Simulation summary

According to r2SCAN, an O atom (bonded to 3 In; 2.90 Å from the defect) at interstitial H (charge -1; as H on metal; nearest metals In at 1.8 Å, In at 2.0 Å, In at 2.5 Å, In at 3.3 Å and In at 3.7 Å) in amorphous In$_2$O$_3$ (remark: such values missed their lab check; a learned potential made the glass; usually not the lowest form at this charge) has a ¹⁷O QCC (C_Q) of 3.61 MHz and a quadrupolar asymmetry parameter η$_Q$ of 0.48.